[hybrid DFT (HSE06)] Pb₆S₅Te [No. 10], (110) face, 11.0 Å slab: surface energy σ = 0.31 J/m2
[MVS] PbSnTe₂ [No. 166], (112̄0) face, 11.2 Å slab: E_vac − E_VBM = 4.38 eV
[hybrid DFT (HSE06)] Ni8SnAs2 [P-1], (100) surface, 8.2 Å film: DOS near EF (about ±0.2 eV) = 0.425 states/eV per atom
[DFT-PBEsol] NbRu₃Ni₂Al₄ [No. 38], neutral Nb monovacancy (V_{Nb}), 40 atoms per supercell, pure elements as reference: formation energy = 1.74 eV
[HSE03] BaCdO2 [Pnma], (001) surface, 11.9 Å film: electron affinity χ = 3.46 eV
[hybrid DFT (HSE06)] Zr2PdAl2 [P4/mbm], (100) surface, 16.2 Å film: calculated bandgap energy = 0.00 eV
[DFT-PBEsol] SrMg2H6 [P-31m], Au substituting for Mg, 1 in 6: net spin magnetic moment per cell = 0.992 μ_B, maximum site-projected spin moment = 0.211 μ_B
[rVV10] Ta₂Mo₂Se₇Te [No. 6], neutral antisite Se on the Mo sublattice (Se_{Mo}) (next to 6 Se), periodic cell with 24 atoms: DOS near EF (about ±0.4 eV) = 0.551 states/eV per atom
[AM05] BaSrMg2Si2 [P4mm], neutral Si vacancy (site 1 of 2), 24-atom cell: DOS near EF (about ±0.4 eV) = 0.409 states/eV per atom
[DFT (r2SCAN)] La₆IrRhO₁₄ [No. 12]: DOS near EF (about ±0.4 eV) = 0.228 states/eV per atom, spin polarization near EF = -68.99 %, maximum site-projected spin moment = 1.232 μ_B
[N12] CoNi₃Ge₂Si₂ [No. 38], Ir substitutional on Co (Ir_{Co}), 1-in-4 replacement: DOS near EF (about ±0.4 eV) = 0.254 states/eV per atom
[DFT (LDA)] Hf₂TiVO₈ [No. 44]: DOS near EF (about ±0.4 eV) = 0.303 states/eV per atom, spin polarization near EF = 90.46 %, maximum site-projected spin moment = 0.756 μ_B
[HISS] avogadrite (potassium borofluoride), (100) face, 13.0 Å slab: calculated bandgap energy = 10.20 eV
[SOGGA] Ni5GaBi [P4/mmm]: DOS near EF (about ±0.4 eV) = 0.744 states/eV per atom
[DFT-PBEsol] tetragonal zircon BiVO4 [I41/amd]: formation energy per atom = -2.02 eV per atom
[DFT (LDA)] In₃Ga₂Al₃As₈ [No. 16], Mg substitutional on In (Mg_{In}) (site 2 of 3), 1-in-6 replacement (remark: doubtful: it includes the strain energy of another functional's geometry): energy of substitution = 0.10 eV
[DFT-PBEsol] ScSeS [No. 4]: atomic volume = 19.9 A^3/atom
[rMS-RPBEl] Ti₂InN MAX phase, Hf substitutional on In (Hf_{In}), x_Hf = 25%: DOS near EF (about ±0.4 eV) = 0.622 states/eV per atom
[PET-OMat-S (machine-learned potential)] AgZn₄ [No. 139], (001) face, 9.6 Å slab: surface energy σ = 0.88 J/m2
[DFT-PBEsol] Ta₃In [No. 123], (110) face, 7.2 Å slab: DOS near EF (about ±0.2 eV) = 0.965 states/eV per atom
[DFT-PBEsol] PbN3Cl [P21/m], neutral N vacancy (site 1 of 3), 40-atom cell (remark: doubtful): net spin magnetic moment per cell = 0.333 μ_B, maximum site-projected spin moment = 0.031 μ_B
[DFT (r2SCAN)] CoCu [P3m1], Fe substituting for Co (site 4 of 4), 6.25% Fe: DOS near EF (about ±0.4 eV) = 0.551 states/eV per atom, spin polarization near EF = -48.10 %, net spin magnetic moment per cell = 28.68 μ_B, maximum site-projected spin moment = 2.818 μ_B
[DFT-PBEsol] Ca₂Pd₂Au₃ [No. 12]: frequency of the lowest Γ-point optical mode (negative values denote imaginary frequencies) = 51.82 1/cm
[r2SCAN+rVV10] YFe₃Ni₂ [No. 191], neutral antisite Y on the Fe sublattice (Y_{Fe}), periodic cell with 36 atoms: DOS near EF (about ±0.4 eV) = 0.774 states/eV per atom, spin polarization near EF = -53.96 %, net spin magnetic moment per cell = 47.57 μ_B, maximum site-projected spin moment = 2.853 μ_B
[DFT (r2SCAN)] HfS2Br2, sheet: E_vac − E_VBM = 6.35 eV
[r2SCAN+SOC] VAu₃ [No. 129], (001) face, 13.3 Å slab: work function = 5.03 eV
[AM05] AlTiTaO6 [P42nm], (100) surface, 6.9 Å film: electron affinity χ = 5.17 eV
[DFT-PBEsol] Gd₂SCl₄ [No. 15], (001) face, 6.8 Å slab: E_vac − E_VBM = 5.57 eV
[WC] Ti₂Rh [No. 139]: calculated bandgap energy = 0.00 eV; vs experiment: Ti2Rh (phase not stated): band gap = 0 eV (a metal, no gap)
[hybrid DFT (HSE06)] Au₆In₂Sn [No. 12], neutral In monovacancy (V_{In}), 27 atoms per supercell, pure elements as reference (remark: doubtful: it includes the strain energy of another functional's geometry): formation energy = 0.78 eV
[DFT-PBEsol] zinc orthosilicate [No. 121]: frequency of the lowest Γ-point optical mode (negative values denote imaginary frequencies) = 139.5 1/cm, one-third of the trace of the high-frequency dielectric tensor = 3.258, mean long-wavelength refractive index = 1.805, birefringence (ne − no) = -0.007; vs experiment: Zn2SiO4 (rhombohedral, R-3): size of the birefringence = 0.02; Zn2SiO4 (willemite, R-3): refractive index = 1.691 (at 589 nm)
[optB88-vdW] MgAuIn, (110) slab, thickness ≈ 9 Å: work function = 4.34 eV